Computed values

Ni2Si in P-62m, #189 was studied in r2SCAN, where its electron occupation of the 3d subshell per nickel atom equals 8.9, its occupied Ni 3d band center relative to the Fermi level equals -2.25 eV, its electron occupation of the 3p subshell per silicon atom equals 3.1 and its occupied Si 3p band center relative to the Fermi level equals -4.98 eV.
Within r2SCAN, VFe3Pt4 in Pmma is found to have an electron occupation of the 3d subshell per vanadium atom of 3.8, an occupied V 3d band center relative to the Fermi level of -2.19 eV, an electron occupation of the 3d subshell per iron atom of 6.5, an occupied Fe 3d band center relative to the Fermi level of -3.34 eV, an electron occupation of the 5d subshell per platinum atom of 9.0 and an occupied Pt 5d band center relative to the Fermi level of -3.92 eV.
Within r2SCAN+rVV10, In5GaBr6 in C2/m, #12 is found to have an electron occupation of the 4p subshell per bromine atom of 5.3 and a barycentre of the filled part of the Br 4p band referenced to the valence band edge E_v of -3.25 eV.
V4FeGaC2 in P-6m2, #187 was studied in r2SCAN, where its electron occupation of the 3d subshell per vanadium atom equals 3.9, its occupied V 3d band center relative to the Fermi level equals -2.54 eV, its electron occupation of the 3d subshell per iron atom equals 6.6, its occupied Fe 3d band center relative to the Fermi level equals -2.74 eV, its electron occupation of the 4s subshell per gallium atom equals 1.1 and its occupied Ga 4s band center relative to the Fermi level equals -6.59 eV.